formula & space group & case & functional & D(E) averaged from about 0.4 eV below to about 0.4 eV above EF [states/eV per atom] \\
\hline
Sr2Rh4GeSb3 & P-4m2 & neutral Rh vacancy (site 1 of 3), 30-atom cell & SCAN+rVV10 & 0.567 \\